First-principles data

Formula & Symmetry & Functional & Result \\
\hline
In2SrP2 & P6_3/mmc, hexagonal & r2SCAN + spin-orbit coupling & spin splitting of the valence band 0.00 meV; valence-band spin-splitting coefficient α 0.00 eV Å; CB spin splitting 0.00 meV; conduction band spin splitting parameter αc 0.00 eV Å \\
CuRbF4 & P2_1/c, monoclinic & r2SCAN shifted to the HSE06 gap & lowest photon energy with direct absorption coefficient α_dir ≥ 1 μm⁻¹ 3.31 eV; calculated E_onset − Eg 0.23 eV; lowest photon energy with direct absorption coefficient α_dir ≥ 10 μm⁻¹ 3.31 eV; absorption coefficient at 589 nm from direct transitions 0.00 per μm; limiting efficiency of a 0.5-micrometre-thick solar cell based on the direct absorption spectrum 2.0 % \\